{"compound": "Hf₃Sn₂S₇Se₃", "space_group": "P3m1, #156", "system": "As_Se center (site 3 of 3), 1 in every 9 substituted", "method": "rVV10", "energy of substitution [eV]": 1.33}
{"compound": "PbTe₃", "space_group": "P4/nmm, #129", "system": "Se_Te center (next to 6 Te), 1 in every 24 substituted", "method": "r²SCAN", "density of states within about 0.4 eV of the Fermi energy [states/eV per atom]": 0.410}
{"compound": "Sr₂PtNiO₆", "space_group": "R3̄, #148", "system": "La_Sr center, 1 in every 6 substituted", "method": "TASK", "density of states within about 0.4 eV of the Fermi energy [states/eV per atom]": 0.578, "spin polarization near the Fermi level [%]": -56.18, "total spin magnetic moment of the cell [μB]": 10.93, "largest single-site spin moment (m_max) [μB]": 1.828}
{"compound": "SrAgBi", "space_group": "P6₃mc, #186", "system": "(112̄0) slab, 9.8 Å slab", "method": "HISS", "theoretical direct band gap [eV]": 0.546}
{"compound": "TiNb₅Mo₆", "space_group": "Immm, #71", "system": "(001) slab, 20.3 Å slab", "method": "HISS", "density of states within about 0.2 eV of the Fermi energy [states/eV per atom]": 0.735}
{"compound": "Ni₆ZnGa₈", "space_group": "R3̄, #148", "system": "neutral V_Ga center (6-fold site), vs. pure elements, 30 atoms/cell", "method": "r²SCAN+rVV10", "E_form [eV]": 2.37}
{"compound": "bcc gold", "system": "Fe_Au center, 1 in every 32 substituted", "method": "PBEsol", "energy of substitution [eV]": 0.70}
{"compound": "TiFe₂Co₅", "space_group": "I4/mmm, #139", "system": "(100) slab, 5.8 Å slab", "method": "PBEsol", "remark": "doubtful", "surface energy [J m-2]": 2.65}
{"compound": "BaCaMg", "space_group": "I4mm, #107", "system": "neutral V_Mg center, vs. pure elements, 27 atoms/cell", "method": "PET-OMat-S (machine-learned potential)", "E_form [eV]": 0.52}
{"compound": "Au6GeBi2", "space_group": "P-3", "system": "Mn substituting for Bi, 1 in 6", "method": "WC", "density of states within about 0.4 eV of the Fermi energy [states/eV per atom]": 0.346, "spin polarization near the Fermi level [%]": -3.40, "total spin magnetic moment of the cell [μB]": 4.415, "largest single-site spin moment (m_max) [μB]": 4.337}
{"compound": "NaHgPO₄", "space_group": "Cmcm, #63", "system": "As_O center (site 2 of 2), 1 in every 16 substituted", "method": "HSE06", "theoretical largest Eg near the Fermi energy [eV]": 2.019, "theoretical energy of the lowest unoccupied state relative to the highest occupied state [eV]": 2.019, "total spin magnetic moment of the cell [μB]": 1, "largest single-site spin moment (m_max) [μB]": 0.422}
{"compound": "Ni₃Cu₂Al", "space_group": "P3̄m1, #164", "system": "(0001) slab, 6.2 Å slab", "method": "HSE06", "remark": "doubtful: it includes the strain energy of another functional's geometry", "surface energy [J m-2]": 2.01}